Simulation summary

At the DFT-r2SCAN level, Pd2RuF8 [C2/m] shows a mean Bader charge (Pd) of 1.35 e, a mean Bader charge (Ru) of 2.23 e and a mean Bader charge (F) of -0.62 e.